Calculated properties

With DFT (PBEsol), we obtain for SnHfSr2O6 (Fm-3m) (fixed Sr2HfGeO6 cell) a static dielectric constant of 40.0.

With DFT (PBE), we obtain for SnSiO4 (Cmmm) (+1.6% biaxial strain in the (100) plane) a static dielectric constant of 17.5.

With DFT (r2SCAN), we obtain for Zr2TiHfO8 (I-42m) ((001) in-plane biaxial strain of +0.75%) a static dielectric constant of 37.0.

Calculations on Sr2HfGeO6 (Fm-3m) with DFT (r2SCAN) yield a static dielectric constant of 25.9.